Simulation summary

With r²SCAN+U, we obtain for Na2CaLa2V3O13 (space group P21/m) (remark: the magnetic order is undecided) a maximum local moment m_max of 0.85 μ_B, a magnetization of 0.04 T and a lowest energy among non-FM spin configurations, referenced to FM of 0.0 meV per magnetic atom. With r²SCAN, we obtain for Ag2FeS3 (space group Cc) a shear modulus μ of 10 GPa and a modulus of elasticity of 28 GPa. With r²SCAN, we obtain for MoVC (space group Pnma, #62) an atomic volume of 11.6 Å³/atom. Calculations on RhPtSe₂ICl (space group P1̄, #2) with rev-vdW-DF2 yield an atomic volume of 24.7 Å³/atom. With HSE06, we obtain for Pm2O3 (space group P-3m1) (remark: 4f levels left out) a theoretical E_g^dir of 5.80 eV. Calculations on Be₂Zr₃Si₂Sb₂ (space group P3̄m1, #164) with r²SCAN yield a bulk elastic modulus of 112 GPa. With r²SCAN, we obtain for Al₇Ag₂Ca₃ (space group R3̄m, #166) a bulk elastic modulus of 69 GPa. With r²SCAN, we obtain for Ga₂Ir₅Sr₂ (space group R3̄m, #166) a net magnetic moment μ of 0.00 Bohr magnetons per atom. Calculations on a (010)-oriented surface of Si₃O₁₁P₂ (space group P1̄, #2) with r²SCAN+rVV10 yield an E_surf of 0.58 J m-2. With r²SCAN+rVV10, we obtain for FeLa₂LiO₆ (space group R3̄, #148) a bulk elastic modulus of 138 GPa. With r²SCAN, we obtain for a (116)-oriented surface of GaFe₂B₂ (space group I4₁/amd, #141) an E_surf of 2.03 J m-2. Calculations on ZnMgCuTe₃ (space group C2/m, #12) with r²SCAN+rVV10 yield a density of 5.22 g/cm³, a cohesive energy of 2.97 eV per atom and a N(E_F) of 0.322 per eV per atom.